Computed values

Formula; Symmetry; Theory; Remark; Result
LaOs3Si2; P6/mmm; DFT-r2SCAN; the magnetic order is undecided; "max. atomic moment 0.25 μB; μ0M 0.00 T; abs(P(EF)) 0.0 %; min(E_non-FM) − EFM -1 meV per magnetic atom"
YCo2B2C; I4/mmm; DFT-r2SCAN; -; "max. atomic moment 1.02 μB; μ0M 0.00 T; abs(P(EF)) 0.0 %; min(E_non-FM) − EFM -37 meV per magnetic atom"
CsK2CoO4; I-42m; r²SCAN+U; -; "max. atomic moment 2.37 μB; μ0M 0.00 T; min(E_non-FM) − EFM -2 meV per magnetic atom"
Tl2FeIF4; P2_1/c; DFT-r2SCAN; -; "max. atomic moment 3.94 μB; μ0M 0.00 T; min(E_non-FM) − EFM -119 meV per magnetic atom"
Li8Ba; P-3m1; DFT-r2SCAN; -; "max. atomic moment 0.14 μB; μ0M 0.03 T; abs(P(EF)) 17 %; min(E_non-FM) − EFM 18 meV per magnetic atom"
layered LiTiO2; R-3m; DFT-r2SCAN; the magnetic order is undecided; "max. atomic moment 0.65 μB; μ0M 0.00 T; abs(P(EF)) 0.0 %; min(E_non-FM) − EFM -4 meV per magnetic atom"
Cs2NiVBr6; Fm-3m; r²SCAN+U+rVV10; -; "max. atomic moment 2.67 μB; μ0M 0.20 T; min(E_non-FM) − EFM 13 meV per magnetic atom"
Ca2H2Br; P-3m1; r²SCAN+rVV10; -; "max. atomic moment 0.05 μB; μ0M 0.07 T; abs(P(EF)) 60 %"